| compound | space group | case | theory | remark | ¹⁷⁷Hf Fermi contact hyperfine interaction [MHz] | dipolar ¹⁷⁷Hf hyperfine coupling constant T (A∥ = a_iso + 2T) [MHz] |
|---|---|---|---|---|---|---|
| o-HfO₂ | Pca2₁, no. 29 | complex of hydrogen in an interstitial position and a magnesium atom occupying a hafnium lattice site, charge 0, spin 1/2, about C1 symmetry, nucleus: Hf with 7 O at 2.02 to 2.27 Å, 2.27 Å from the atom with the most spin | PBEsol on HSE06 geometries | this charge is never the stable one; the electron may be partly the host's own; the isotropic part lacks core polarization | -12.3 | -0.31 |